First-principles data

1. scandium indium nitride Sc6InN7 (space group R-3m), neutral N vacancy (site 3 of 4), 42-atom cell, μi = μi(pure element): PET-OMat-S (machine-learned potential) energy of formation 3.48 eV